Calculated properties

rVV10 run on Pb2SnBr6 (R-3m), at 4 GPa finished: atomic volume = 30.8 Å3/atom